{"compound": "orthorhombic Sn2Co2Mg", "space_group": "Pmmn", "method": "DFT-r2SCAN", "Co 3d electron count per atom (filled states)": 8.1, "mean energy of the filled cobalt 3d states measured from the Fermi level [eV]": -1.69, "Sn 5s electron count per atom (filled states)": 1.5, "mean energy of the filled tin 5s states measured from the Fermi level [eV]": -7.87, "Sn 5p electron count per atom (filled states)": 3.1, "mean energy of the filled tin 5p states measured from the Fermi level [eV]": -3.43}
{"compound": "tetragonal WVCa2O6", "space_group": "I4/m", "method": "r²SCAN+U", "V 3d electron count per atom (filled states)": 3.1, "occupied V 3d band center relative to the valence band maximum [eV]": -2.83, "W 5d electron count per atom (filled states)": 3.3, "occupied W 5d band center relative to the valence band maximum [eV]": -5.60, "O 2p electron count per atom (filled states)": 5.1, "occupied O 2p band center relative to the valence band maximum [eV]": -4.71}
{"compound": "CuHgPtO4", "space_group": "Imma", "method": "r²SCAN+U", "Cu 3d electron count per atom (filled states)": 9.2, "occupied Cu 3d band center relative to the valence band maximum [eV]": -3.63, "Hg 5d electron count per atom (filled states)": 9.9, "occupied Hg 5d band center relative to the valence band maximum [eV]": -5.77, "Pt 5d electron count per atom (filled states)": 7.6, "occupied Pt 5d band center relative to the valence band maximum [eV]": -3.74}
{"compound": "tetragonal TiNF", "space_group": "P4/nmm", "method": "DFT-r2SCAN", "Ti 3d electron count per atom (filled states)": 2.0, "occupied Ti 3d band center relative to the valence band maximum [eV]": -3.64, "N 2p electron count per atom (filled states)": 4.1, "occupied N 2p band center relative to the valence band maximum [eV]": -2.78, "F 2p electron count per atom (filled states)": 5.5, "occupied F 2p band center relative to the valence band maximum [eV]": -4.71}
{"compound": "C16H38I2N4O2", "space_group": "P-1", "method": "r²SCAN+rVV10", "C 2p electron count per atom (filled states)": 2.9, "occupied C 2p band center relative to the valence band maximum [eV]": -5.21, "H 1s electron count per atom (filled states)": 0.6, "occupied H 1s band center relative to the valence band maximum [eV]": -5.51, "O 2p electron count per atom (filled states)": 5.0, "occupied O 2p band center relative to the valence band maximum [eV]": -4.06}
{"compound": "tetragonal In2ZnPt9", "space_group": "P4/mmm", "method": "DFT-r2SCAN", "In 5p electron count per atom (filled states)": 2.1, "mean energy of the filled indium 5p states measured from the Fermi level [eV]": -4.73}
{"compound": "MnGe2Te2F2", "space_group": "P-4m2", "method": "DFT-r2SCAN", "Te 5s electron count per atom (filled states)": 1.8, "occupied Te 5s band center relative to the valence band maximum [eV]": -11.38, "Te 5p electron count per atom (filled states)": 4.6, "occupied Te 5p band center relative to the valence band maximum [eV]": -2.69, "F 2p electron count per atom (filled states)": 5.5, "occupied F 2p band center relative to the valence band maximum [eV]": -5.96}
{"compound": "rhombohedral Co6Nb2Ta5", "space_group": "R-3m", "method": "DFT-r2SCAN", "Ta 5d electron count per atom (filled states)": 4.1, "mean energy of the filled tantalum 5d states measured from the Fermi level [eV]": -2.49, "Nb 4d electron count per atom (filled states)": 4.3, "mean energy of the filled niobium 4d states measured from the Fermi level [eV]": -2.28, "Co 3d electron count per atom (filled states)": 7.8, "mean energy of the filled cobalt 3d states measured from the Fermi level [eV]": -2.29}